Computed values

Crystal; Space group; System; Method; Remark; Result; lab value
Hf2ZrVN4; Pmmm; -; HSE06; -; "density of states within about 0.2 eV of the Fermi energy 0.193 states/eV per atom; spin polarization around the Fermi energy -15.90 %; Hill shear modulus 173.5 GPa; E_VRH 426.3 GPa; largest local magnetic moment (spin contribution) 2.094 Bohr magnetons; polycrystalline Poisson's ratio ν (Hill average) 0.229"; -
lithium (Li); Im3̄m; -; PBEsol; -; "density of states within about 0.2 eV of the Fermi energy 0.483 states/eV per atom; average vF 8.329 10⁵ m/s; Hill shear modulus 4.16 GPa; E_VRH 11.32 GPa; elastic stiffness constant C11 14.45 GPa; elastic stiffness constant C12 13.02 GPa"; shear modulus 4.2 GPa (β (bcc, A2)), Young's modulus 11.5 GPa (bcc), C11 13.5 GPa (cubic, single crystal, 298 K, adiabatic), C12 11.4 GPa (bcc, 298 K)
HfSnSe2Te2; C2/m; -; MS0; -; density of states within about 0.2 eV of the Fermi energy 0.404 states/eV per atom; -
cesium tetrabromomanganate(II) (Cs₂MnBr₄); I4/mmm; same cell size and shape as Cs₂MnCl₄; PBEsol; -; "density of states within about 0.2 eV of the Fermi energy 0.035 states/eV per atom; spin polarization around the Fermi energy -29.33 %; elastic stiffness constant C11 64.19 GPa; elastic stiffness constant C12 20.98 GPa; elastic stiffness constant C13 24.37 GPa; elastic stiffness constant C33 74.39 GPa"; -
OsRuRh₈; P2/m; (100) in-plane biaxial strain of -3%; PBEsol; doubtful: the average over energy may be far from the value at the Fermi level itself, and can even change the other way; density of states within about 0.2 eV of the Fermi energy 1.087 states/eV per atom; -
W6PtRh; P4/mmm; -; vdW-DF3-opt1; -; density of states within about 0.2 eV of the Fermi energy 0.909 states/eV per atom; -
ScPt₅Sb; P4/mmm; +3.6% axial strain along [100] at fixed cross-section; PBEsol; -; "density of states within about 0.2 eV of the Fermi energy 0.175 states/eV per atom; strain energy per atom 17.92 meV atom⁻¹; uniaxial tensile stress (negative in compression) 9.045 GPa"; -
CeGa; Cmcm; -1% biaxial strain in the (001) plane; PBEsol; doubtful; density of states within about 0.2 eV of the Fermi energy 3.765 states/eV per atom; -